amorphous InGaZnO_x (In/Ga/Zn molar ratio 1/2/1), O atom (neighbours Ga at 1.86 Å (which has 4 O), In at 2.13 Å (5 O), In at 2.23 Å (5 O), In at 2.31 Å (6 O); 2.62 Å from the defect) at an O vacancy (charge +2; the missing O was bonded to 1 In and 2 Ga; nearest metals Ga at 2.0 Å, In at 2.4 Å, Ga at 2.6 Å, Zn at 2.6 Å and In at 3.2 Å) by LAK ΔSCF on r2SCAN geometries (remark: not checked against measurements; a learned potential made the glass; includes a lasting rearrangement of the glass; without the cell's charged background, about 0.2 eV higher per unit of positive charge) -> XPS chemical shift ΔE_b of the O 1s level relative to its mean in the defect-free film 0.19 eV
non-crystalline InGaZnO4 formed by cooling at 270 kelvin per picosecond, O atom (neighbours Ga at 1.87 Å (which has 3 O), Zn at 2.04 Å (4 O), In at 2.18 Å (5 O), In at 2.29 Å (6 O); 3.25 Å from the defect) at an O vacancy (charge 0; the missing O was bonded to 1 In and 2 Ga; nearest metals Ga at 1.7 Å, In at 2.0 Å, Ga at 2.1 Å, Ga at 3.0 Å and Zn at 3.3 Å) by LAK ΔSCF on r2SCAN geometries (remark: not checked against measurements; a learned potential made the glass) -> XPS chemical shift ΔE_b of the O 1s level relative to its mean in the defect-free film -0.53 eV
α-Al2O3 (space group R-3c), Sb on Al's site, charge 0, atom: O with 3 Al at 1.86 to 1.98 Å and 1 Sb at 2.25 Å, 2.2 Å from the defect by HSE06 ΔSCF on r2SCAN geometries (remark: such values missed their lab check) -> binding-energy shift of the O 1s photoemission peak from its position in the defect-free material -0.29 eV
monoclinic hafnium oxide (space group #14), native hafnium interstitial, charge +2, atom: O with 4 Hf at 2.11 to 2.22 Å, 2.1 Å from the defect by HSE06 ΔSCF on r2SCAN geometries (remark: such values missed their lab check) -> O 1s BE shift referenced to the same crystallographic site in the pristine host 0.85 eV, ΔE_B(O 1s) relative to the perfect-crystal O site average 0.59 eV
amorphous Al2O3 on amorphous In3GaZn2O8, O atom (bonded to 1 Sn at 2.11 Å and 2 In at 2.15 to 2.22 Å; bonded to the added Sn; 6.7 Å into the amorphous In3GaZn2O8 from the interface) at Sn on In's site with added H (charge +2; 7.1 Å into the amorphous In3GaZn2O8 from the interface) in a stack by HSE06 ΔSCF (remark: atoms' shifts narrowly missed their lab check; one small model of the interface) -> O 1s chemical shift relative to the same atom in the absence of the defect 1.07 eV
Si(110) with an overlayer of SiO2, O atom (bonded to 2 Si at 1.62 to 1.64 Å with an angle of 127°; 2.3 Å from the defect's centre; 2.3 Å into the amorphous SiO2 from the interface) at an O vacancy (charge 0; 0.6 Å into the amorphous SiO2 from the interface) in a stack by r2SCAN ΔSCF on HSE06 geometries (remark: atoms' shifts narrowly missed their lab check; one small model of the interface) -> O 1s chemical shift relative to the same atom in the absence of the defect -0.19 eV
glassy In2O3, O atom (neighbours In at 2.15 Å (which has 5 O), In at 2.16 Å (6 O), In at 2.31 Å (6 O), In at 2.37 Å (5 O); 2.53 Å from the defect) at interstitial H (charge -1; as H on metal; nearest metals In at 1.9 Å, In at 2.0 Å, In at 2.9 Å, In at 3.0 Å and In at 3.2 Å) by LAK ΔSCF on r2SCAN geometries (remark: not checked against measurements; a learned potential made the glass; usually not the lowest form at this charge; without the cell's charged background, about 0.2 eV higher per unit of positive charge) -> XPS chemical shift ΔE_b of the O 1s level relative to its mean in the defect-free film -0.61 eV
a-SiO2 (4.1 OH/nm²), O atom (in C6H15O3Si; bonded to C and Si; accepting an H bond from O) of the adsorbed product of the step O-H* + Si(OEt)4 → O-Si(OEt)3* + EtOH, coverage 0.69 per nm² by HSE06 ΔSCF on r2SCAN+rVV10 geometries (remark: not checked against measurements; one small patch, and a learned potential made the glass; the surface is metastable, as it has a lower form; the product may have lower forms) -> O 1s BE shift from O bonded to C and Si in TEOS vapor 0.60 eV
amorphous In-Ga-Zn oxide (In:Ga:Zn = 1:3:2), O atom (neighbours Ga at 1.83 Å (which has 4 O), Zn at 1.92 Å (4 O), Zn at 1.92 Å (4 O); 3.5 Å from the defect) at an O vacancy (charge 0; the missing O was bonded to 2 In and 1 Ga; nearest metals Ga at 1.6 Å, In at 1.7 Å, In at 2.2 Å, Zn at 2.7 Å and Ga at 2.7 Å) by LAK ΔSCF on r2SCAN geometries (remark: not checked against measurements; a learned potential made the glass) -> XPS chemical shift ΔE_b of the O 1s level relative to its mean in the defect-free film -0.34 eV
amorphous Ga2O3, O atom (neighbours Ga at 1.85 Å (which has 4 O), Ga at 1.90 Å (5 O), Ga at 1.99 Å (4 O); H at 2.21 Å; 2.22 Å from the defect) at interstitial H (charge -1; as H on metal; nearest metals Ga at 1.6 Å, Ga at 1.7 Å, Ga at 2.5 Å, Ga at 2.6 Å and Ga at 3.2 Å) by LAK ΔSCF on r2SCAN geometries (remark: not checked against measurements; a learned potential made the glass; usually not the lowest form at this charge; without the cell's charged background, about 0.2 eV higher per unit of positive charge) -> XPS chemical shift ΔE_b of the O 1s level relative to its mean in the defect-free film -0.30 eV
amorphous InGaZnO_x (In/Ga/Zn molar ratio 4/2/3), O atom (neighbours In at 2.10 Å (which has 6 O), In at 2.15 Å (5 O), In at 2.27 Å (6 O), In at 2.28 Å (5 O); 2.4 Å from the defect) at interstitial H (charge -1; as H on metal; nearest metals In at 1.8 Å, In at 2.0 Å, Ga at 2.1 Å, In at 2.6 Å and In at 3.5 Å) by r2SCAN ΔSCF (remark: not checked against measurements; a learned potential made the glass; usually not the lowest form at this charge; without the cell's charged background, about 0.2 eV higher per unit of positive charge) -> XPS chemical shift ΔE_b of the O 1s level relative to its mean in the defect-free film -0.54 eV
clean RuAl(110) slab, O atom (bonded to N, and to Ru of the surface) of intact adsorbed Co(CO)3(NO), coverage 1.00 per nm² by r2SCAN ΔSCF on r2SCAN+rVV10 geometries (remark: not checked against measurements; at best metastable, as a reacted form is lower) -> O 1s CLS vs. N-bonded O in gas-phase Co(CO)3(NO) (WF of the adsorbate-free surface added) -4.68 eV, initial-state part of BE(O 1s) + Φ(adsorbate-free surface) − BE(1s of N-bonded O in Co(CO)3(NO) gas) -1.73 eV, final-state contribution to the O 1s core-level shift relative to O bonded to N in gas-phase Co(CO)3(NO), with the work function of the adsorbate-free surface added -2.95 eV
orthorhombic HfO2(100) on amorphous SiO2, added O atom (bonded to 2 Si at 1.60 to 1.66 Å with an angle of 130°; 4.1 Å into the amorphous SiO2 from the interface) at interstitial O (charge -2; 4.1 Å into the amorphous SiO2 from the interface) in a stack by r2SCAN ΔSCF on HSE06 geometries (remark: atoms' shifts narrowly missed their lab check; one small model of the interface; atoms move off their sites; includes this model's interface dipole; not converged with the cell's size) -> core-level O 1s binding-energy shift (relative to the mean line inside the orthorhombic HfO2 without the defect) 0.14 eV
amorphous In-Ga-Zn oxide (In:Ga:Zn = 1:3:6), O atom (neighbours Zn at 1.92 Å (which has 3 O), Ga at 1.95 Å (3 O), Zn at 2.03 Å (4 O), In at 2.33 Å (6 O); 2.22 Å from the defect) at an O vacancy holding one H (charge -1; as H on metal; the missing O was bonded to 2 In, 1 Ga and 1 Zn; nearest metals In at 2.0 Å, Zn at 2.0 Å, Ga at 2.5 Å, In at 2.6 Å and Zn at 3.1 Å) by r2SCAN ΔSCF (remark: not checked against measurements; a learned potential made the glass; the structure isn't a minimum in HSE06; metals trap two of the electrons, and in HSE06 such forms are almost never as stable as charge +1; includes a lasting rearrangement of the glass; without the cell's charged background, about 0.2 eV higher per unit of positive charge) -> XPS chemical shift ΔE_b of the O 1s level relative to its mean in the defect-free film -0.34 eV
ordered Hf0.5Zr0.5O2 (space group #7), vacancy on the zirconium sublattice next to interstitial hydrogen, polar orthorhombic phase, Hf and Zr in alternate (001) planes, charge -3, atom: O with 1 H at 0.97 Å, 1 Hf at 2.14 Å and 1 Zr at 2.17 Å, 1.0 Å from the defect by HSE06 ΔSCF on r2SCAN geometries (remark: such values missed their lab check) -> O 1s BE shift referenced to the same crystallographic site in the pristine host 0.97 eV, ΔE_B(O 1s) relative to the perfect-crystal O site average 0.73 eV
amorphous In-Zn oxide (In:Zn = 2:1), O atom (of a hydroxyl; neighbours In at 2.13 Å (which has 6 O), In at 2.22 Å (6 O); H at 0.991 Å; 0.99 Å from the defect) at interstitial H (charge -1; as a hydroxyl; nearest metals In at 2.6 Å, Zn at 2.7 Å, In at 2.7 Å, In at 2.7 Å and Zn at 2.8 Å) by HSE06 ΔSCF on r2SCAN geometries (remark: a learned potential made the glass; it may ionize in a larger cell; metals trap two of the electrons, and in HSE06 such forms are almost never as stable as charge +1; without the cell's charged background, about 0.2 eV higher per unit of positive charge) -> XPS chemical shift ΔE_b of the O 1s level relative to its mean in the defect-free film 0.55 eV
amorphous indium zinc oxide with an atomic In:Zn ratio of 1:3, O atom (neighbours Zn at 1.89 Å (which has 4 O), Zn at 1.90 Å (4 O), Zn at 1.93 Å (4 O)), defect-free, quenched sample 3 by LAK ΔSCF on r2SCAN geometries (remark: not checked against measurements; a learned potential made the glass) -> XPS chemical shift ΔE_b of the O 1s level relative to its mean in the defect-free film -0.38 eV
HfO2/nitrided SiO2/Si(001), O atom (bonded to 2 Si at 1.63 to 1.64 Å with an angle of 134°; 2.7 Å into the amorphous SiO2 from the SiO2/HfO2 interface nearest the channel's upper face) in a stack by PBEsol ΔSCF on HSE06 geometries (remark: atoms' shifts narrowly missed their lab check; one small model of the interface) -> O 1s binding energy shift with respect to the average peak position within the amorphous SiO2 on the upper surface of the channel 0.27 eV, initial-state component of the O 1s binding-energy shift, referenced to the average peak position inside the a-SiO2 on the channel's top surface 0.25 eV, screening contribution to the O 1s binding-energy shift, referenced to the average inside the amorphous SiO2 on top of the channel 0.02 eV
Si(001) with an overlayer of Si2N2O, O atom (bonded to 2 Si at 1.63 to 1.65 Å with an angle of 110°; 3.6 Å into the amorphous Si2N2O from the interface) in a stack by HSE06 ΔSCF (remark: atoms' shifts narrowly missed their lab check; one small model of the interface) -> E_B − ⟨E_B⟩ for O 1s (average taken inside the amorphous Si2N2O) -0.12 eV
anatase TiO2 (space group I41/amd), vacancy of Ti next to interstitial H, charge -3, atom: O with 1 H at 0.99 Å and 2 Ti at 1.97 Å, 1.0 Å from the defect by HSE06 ΔSCF on r2SCAN geometries (remark: such values missed their lab check) -> binding-energy shift of the O 1s photoemission peak from its position in the defect-free material 0.67 eV
amorphous In-Ga-Zn oxide (In:Ga:Zn = 2:1:2), O atom (of a hydroxyl; neighbours Zn at 1.94 Å (which has 4 O), Zn at 2.03 Å (4 O), In at 2.43 Å (6 O); H at 0.973 Å; 0.97 Å from the defect) at interstitial H (charge -1; as a hydroxyl; nearest metals Zn at 2.3 Å, In at 2.5 Å, Zn at 2.5 Å, In at 2.6 Å and Ga at 2.7 Å) by HSE06 ΔSCF on r2SCAN geometries (remark: a learned potential made the glass; it may ionize in a larger cell; metals trap two of the electrons, and in HSE06 such forms are almost never as stable as charge +1; includes a lasting rearrangement of the glass; without the cell's charged background, about 0.2 eV higher per unit of positive charge) -> XPS chemical shift ΔE_b of the O 1s level relative to its mean in the defect-free film 0.92 eV
amorphous indium zinc oxide with an atomic In:Zn ratio of 1:5, O atom (of those within 4 Å) whose 1s level changes most at an O vacancy (charge +2) by LAK ΔSCF on r2SCAN geometries (remark: not checked against measurements; a learned potential made the glass; without the cell's charged background, about 0.2 eV higher per unit of positive charge; some sites include a lasting rearrangement of the glass) -> average O 1s chemical shift from the mean oxygen binding energy in the defect-free film (8 sites) 0.09 eV, ΔBE(O 1s) relative to the O mean in the defect-free film (min of 8 sites) -0.68 eV, maximum ΔE_B(O 1s) over 8 sites, referenced to the mean for O in the defect-free film 0.72 eV, mean core-level binding-energy shift ΔE_B of O 1s (3 sites bonded to 1 In and 3 Zn, zero at the O average of the defect-free film) 0.23 eV, site-averaged O 1s CLS in 4-fold zinc coordination (4 sites, site BE minus mean O BE in the defect-free film) 0.17 eV
zinc-blende GaAs (space group F-43m), O on As's site next to interstitial H, charge 0, atom: O with 3 Ga at 1.99 Å, part of the defect by r2SCAN ΔSCF (remark: such values missed their lab check; one k-point can split like atoms by about 0.3 eV) -> O 1s binding energy minus that of oxygen substituting for arsenic in charge state +1 -0.48 eV, initial-state component of the O 1s XPS chemical shift, referenced to oxygen substituting for arsenic in the +1 charge state -0.58 eV, final-state screening term in ΔE_B(O 1s) relative to O_As(q = +1) 0.10 eV
HfO2 on Al2O3 (both amorphous), O atom (bonded to 1 Al at 1.76 Å and 3 Hf at 1.98 to 2.77 Å; 2.2 Å from the defect's centre; 0.3 Å into the amorphous HfO2 from the interface) at an O vacancy (charge 0; 0.5 Å into the amorphous Al2O3 from the interface) in a stack by PBEsol ΔSCF on HSE06 geometries (remark: atoms' shifts narrowly missed their lab check; one small model of the interface) -> oxygen 1s binding energy minus its average over the interior of the amorphous HfO2 lacking the defect 0.54 eV, O 1s core-level shift in the initial-state approximation, relative to the average for atoms inside the amorphous HfO2 in the absence of the defect 0.24 eV, screening contribution to the O 1s binding-energy shift with respect to the average inside the a-HfO2 without the defect 0.30 eV
amorphous InGaZnO_x (In/Ga/Zn molar ratio 5/1/3), O atom (neighbours Ga at 1.82 Å (which has 4 O), Ga at 1.87 Å (3 O), Zn at 2.04 Å (5 O); 3.13 Å from the defect) at an O vacancy (charge 0; the missing O was bonded to 1 Ga and 2 Zn; nearest metals Ga at 1.6 Å, Zn at 1.7 Å, Zn at 1.8 Å, In at 3.0 Å and Ga at 3.4 Å) by LAK ΔSCF on r2SCAN geometries (remark: not checked against measurements; a learned potential made the glass) -> XPS chemical shift ΔE_b of the O 1s level relative to its mean in the defect-free film 0.07 eV
amorphous indium gallium oxide with an atomic In:Ga ratio of 1:5, O atom (neighbours Ga at 1.87 Å (which has 4 O), Ga at 1.87 Å (5 O), Ga at 1.99 Å (4 O); 2.54 Å from the defect) at interstitial H (charge -1; as H on metal; nearest metals Ga at 1.6 Å, In at 2.5 Å, Ga at 3.0 Å, Ga at 3.2 Å and Ga at 3.5 Å) by HSE06 ΔSCF on r2SCAN geometries (remark: not checked against measurements; a learned potential made the glass; usually not the lowest form at this charge; without the cell's charged background, about 0.2 eV higher per unit of positive charge) -> XPS chemical shift ΔE_b of the O 1s level relative to its mean in the defect-free film -0.53 eV
amorphous InGaZnO_x (In/Ga/Zn molar ratio 2/1/1), O atom (neighbours Ga at 1.90 Å (which has 4 O), In at 2.06 Å (4 O), In at 2.14 Å (6 O); 2.94 Å from the defect) at an O vacancy holding one H (charge +1; as H on metal; the missing O was bonded to 1 In, 1 Ga and 1 Zn; nearest metals Ga at 1.8 Å, In at 2.3 Å, Zn at 2.6 Å, Ga at 3.3 Å and Zn at 3.5 Å) by HSE06 ΔSCF on r2SCAN geometries (remark: not checked against measurements; a learned potential made the glass; without the cell's charged background, about 0.2 eV higher per unit of positive charge) -> XPS chemical shift ΔE_b of the O 1s level relative to its mean in the defect-free film 0.12 eV
sandwich of non-crystalline SiO2 between TaN(001) slabs (oxygen content raised by 4.0 atoms per nm²), O atom (bonded to 2 Si at 1.61 to 1.63 Å with an angle of 146°; 5.3 Å into the amorphous SiO2 from the electrode's outer plane) in a stack by r2SCAN ΔSCF (remark: atoms' shifts narrowly missed their lab check; one small model of the interface; the shift's zero is unsure by a few tenths of an eV) -> O 1s XPS chemical shift referenced to the average binding energy of amorphous SiO2 sites 3 to 5.5 Å from the metal 0.20 eV
Ru(0001)-p(2×2)-O (θ = 1/4, hcp sites), O atom (bonded to H and C; donating an H bond to O) of intact adsorbed acetic acid, coverage 0.99 per nm² by PBEsol ΔSCF on r2SCAN+rVV10 geometries (remark: not checked against measurements) -> O 1s CLS with the bare substrate's work function added, vs. gaseous AcOH (O site bonded to H and C) -1.64 eV
SiO2/4H-SiC(1-100) stack, O atom (bonded to 1 H at 1.04 Å, 1 C at 1.53 Å and 1 Si at 1.79 Å; bonded to the added H; 0.3 Å into the amorphous SiO2 from the interface) at interstitial H (charge +1; 0.5 Å into the amorphous SiO2 from the interface) in a stack by HSE06 ΔSCF (remark: atoms' shifts narrowly missed their lab check; one small model of the interface) -> O 1s chemical shift relative to the same atom in the absence of the defect 3.00 eV
amorphous InGaZnO_x (In/Ga/Zn molar ratio 10/1/1), O atom (neighbours In at 2.11 Å (which has 5 O), In at 2.15 Å (5 O), In at 2.18 Å (6 O), In at 2.35 Å (6 O)), defect-free, quenched sample 4 by HSE06 ΔSCF on r2SCAN geometries (remark: not checked against measurements; a learned potential made the glass) -> XPS chemical shift ΔE_b of the O 1s level relative to its mean in the defect-free film -0.38 eV
antiferrodistortive strontium titanate, zinc replacing titanium, charge -2, atom: O with 1 Ti at 1.83 Å, 1 Zn at 2.05 Å and 4 Sr at 2.59 to 2.88 Å, 2.0 Å from the defect by r2SCAN ΔSCF (remark: such values missed their lab check) -> O 1s BE shift referenced to the same crystallographic site in the pristine host -0.14 eV, ΔE_B(O 1s) relative to the perfect-crystal O site average -0.15 eV, initial-state contribution to the O 1s core-level shift relative to the same site in the perfect crystal -0.19 eV, final-state relaxation contribution to the O 1s BE shift from the perfect-lattice value at the same site 0.05 eV